Calculated properties

- amorphous In-Ga-Zn oxide (In:Ga:Zn = 1:3:6), Zn atom (bonded to 5 O; 3.21 Å from the defect) at an O vacancy (charge 0; the missing O was bonded to 1 Ga and 3 Zn; nearest metals Zn at 1.5 Å, Ga at 2.2 Å, Zn at 2.4 Å, Zn at 2.6 Å and Ga at 3.1 Å): DFT-r2SCAN (remark: not checked against measurements; a learned potential made the glass; it may ionize in a larger cell; with the core hole its sign may differ) initial-state contribution to the Zn 1s binding energy shift from the average over Zn atoms in the defect-free film 0.20 eV, initial-state ΔBE(Zn 1s) vs. the same atom without the defect 0.03 eV
- H at an O vacancy near the interface of SiO<sub>2</sub> with Si-strained Si<sub>0.75</sub>Ge<sub>0.25</sub>(110), 0.3 Å into the amorphous SiO2 from interface 1: HISS (remark: one site in one model; includes a wider rearrangement of the stack; not checked against measurements) E<sub>b</sub>(H) at constant q = -1 (vs. free H atom, E<sub>b</sub> > 0 means bound) 3.22 eV